First-principles data

With DFT-PBEsol, we obtain for the (110) surface of CoB [I41/amd] (6.2 Å film) a workfunction of 5.38 eV.

Calculations on a neutral yttrium vacancy (VY) (next to 1 Bi, 7 Mg and 6 Y) in Mg5Y6Bi [Immm] (24-atom cell) with HSE03 yield an electronic density of states near the Fermi level (within about 0.4 eV) of 0.769 states/eV per atom.

Calculations on Cu6Zn5Al [Cmmm] with DFT-PBEsol yield an electronic density of states near the Fermi level (within about 0.4 eV) of 0.231 states/eV per atom, a G_Hill of 47.42 GPa, an isotropic Young's modulus in the Voigt–Reuss–Hill (VRH) scheme of 127.5 GPa, a Poisson's ratio ν_H in the Hill approximation of 0.345, a polycrystalline longitudinal elastic wave velocity v_l of 4.936 km s⁻¹ and a polycrystalline shear wave velocity of 2.402 km s⁻¹.

With mBEEF, we obtain for Tl2CSe3 [C2/c] (remark: doubtful: it includes the strain energy of another functional's geometry) a formation enthalpy of 0.05 eV/atom.

Calculations on CrAg8 [I4/mmm] with DFT (r2SCAN) (remark: doubtful) yield a spin polarization near the Fermi level of -12.12 %.

Calculations on a neutral nickel vacancy (VNi) (site 1 of 3) in PtNi6AgAl8 [Cmmm] (32-atom cell) with hybrid DFT (HSE06) yield an electronic density of states near the Fermi level (within about 0.4 eV) of 0.281 states/eV per atom.

Calculations on VWAsP [Pmn21] with SevenNet-0 (machine-learned potential) (remark: without LO-TO splitting) yield a top zone-centre optical mode of 356 cm-1.

Calculations on substitutional silicon on the aluminum site (SiAl) in Y2Cu3Zn4Al [P-4m2] (1 in 4) with PET-OMAD-S (machine-learned potential) yield a substitution energy of -0.10 eV.